Computed values

| formula | space group | system | method | remark | isotropic hyperfine coupling constant a_iso for ¹¹⁵In [MHz] | ¹¹⁵In dipolar hyperfine coupling T (A∥ = A_iso + 2T) [MHz] |
|---|---|---|---|---|---|---|
| bixbyite In2O3 | Ia-3 | complex formed by a Mo dopant on an In site and an Al dopant on an In site, charge +1, spin 1, on the In site with 6 O at a mean 2.18 Å and the In site with 6 O at a mean 2.19 Å, about C1 symmetry, nucleus: In with 6 O at 2.16 to 2.28 Å, 3.38 Å from the atom with the most spin | hybrid DFT (HSE06) | the isotropic part lacks core polarization | 115 | 1.76 |